DFT results

We ran GGA-PBEsol on the Cd(Au) defect in gold (Au) (space group #139) (on 1 of 36 sublattice sites) and found that its average DOS within approximately ±0.4 eV of the Fermi level is 0.279 states/eV per atom.
We ran HSE on AuPd2V (space group #160) and found that its average DOS within approximately ±0.2 eV of the Fermi level is 0.675 states/eV per atom and its average vF is 5.509 10⁵ m/s.
We ran GGA-PBEsol on Ir2Fe(100) surface (space group #12) (film thickness 4.7 Å) (remark: not the ground state) and found that its total magnetic moment per atom is 0.8 μB per atom.
When SnRuCe(001) surface (space group #12) (film thickness 14.4 Å) is calculated with r²SCAN, the WF is 4.1 eV.
When Zn2Be2Te3S (space group #8) is calculated with GGA-PBEsol, the bulk modulus is 59 GPa.
When a neutral Ba vacancy (site 3 of 3) in Ba3MgTaNbO9 (space group P3m1) (30-atom cell, from the pure elements) is calculated with MACE-MPA-0 (machine-learned potential), the formation energy E_f is 7.7 eV.
When Ga5AuTi6(001) surface (space group #71) (film thickness 17.7 Å) is calculated with GGA-PBEsol, the surface formation energy is 1.7 J/m^2.
When the I(Se) defect in rock-salt scandium monoselenide (space group #225) (on 1 of 16 sublattice sites) is calculated with optB88-vdW (remark: doubtful: it includes the strain energy of another functional's geometry), the substitutional energy is 2.2 eV.
When Cd substituting for Cu in CuAlSe2 (space group P42/m) (1 in 8) is calculated with HSE, the lattice parameter along the a axis is 6.184 Å, the c-axis lattice parameter is 6.183 Å, the average bond length at the dopant site (2 nearest neighbors) is 2.792 Å and the lattice volume change on a per-atom basis is 2.715 %.
When the V(Sn)^0 defect in kesterite copper zinc tin sulfide (32-atom supercell, elemental reference states) is calculated with r²SCAN, the formation energy E_f is 3.4 eV.
We ran WC on InAlOs2O8 (space group #2) and found that its total magnetic moment per atom is 0.1 μB per atom.
We ran r²SCAN on the Ag(Mg) defect in AuSc2Mg (space group #123) (12.5% Ag-doped) and found that its average DOS within approximately ±0.4 eV of the Fermi level is 0.609 states/eV per atom.
We ran HSE on Zn2SrGeSi(100) surface (space group #107) (film thickness 4.3 Å) and found that its calculated band gap Eg is 0.0 eV.
We ran MACE-MPA-0 (machine-learned potential) on NbTiHf2N4 (space group #119) (remark: without LO-TO splitting) and found that its highest phonon wavenumber at q = 0 (without LO–TO splitting) is 529 1/cm.
When BiTeSe4 (space group #2) is calculated with DFT-LDA, the average DOS within approximately ±0.2 eV of the Fermi level is 0.557 states/eV per atom.
We ran optB88-vdW on the H(i)^0 defect in CoIrSrO6 (space group #149) (27 atoms per supercell) and found that its average DOS within approximately ±0.4 eV of the Fermi level is 0.665 states/eV per atom, its degree of spin polarisation around EF is -0.41 %, its net spin magnetic moment per cell is 1.119 Bohr magnetons and its maximum atom-resolved spin moment is 0.382 Bohr magnetons.
When AlInPSb(11-20) surface (space group #156) (film thickness 8.5 Å) is calculated with HSE, the E_vac − E_VBM is 5.3 eV.
When GaAlAu2S4 (space group #23) is calculated with rev-vdW-DF2, the conduction-band effective mass is 0.33 mₑ.
When Cu2CaSr3Sb2 (space group #115) is calculated with HSE, the calculated band gap Eg is 0.4 eV.
We ran SevenNet-l3i5 (machine-learned potential) on the V(Li)^0 defect in CuLa2LiO2S2 (space group #115) (32-atom supercell, elemental reference states) and found that its formation energy E_f is 2.1 eV.
We ran SevenNet-0 (machine-learned potential) on IrCs4O4(010) surface (space group #12) (film thickness 13.3 Å) and found that its surface formation energy is 0.4 J/m^2.
We ran r²SCAN+D3(BJ)-ATM on the V(Zn)^0 defect (site 2 of 3) in Al3InZn4Sr2 (space group #115) (30-atom supercell, elemental reference states) (remark: doubtful) and found that its formation energy E_f is 1.5 eV.
We ran r²SCAN on the Mn(Pt) defect in pyrite-type platinum pernitride (on 1 of 16 sublattice sites) and found that its lattice parameter along the a axis is 4.814 Å, its average bond length at the dopant site (6 nearest neighbors) is 2.057 Å and its lattice volume change on a per-atom basis is -0.376 %.
When CdTlSb(010) surface (space group #62) (film thickness 7.4 Å) is calculated with HSE, the E_vac − E_VBM is 4.3 eV.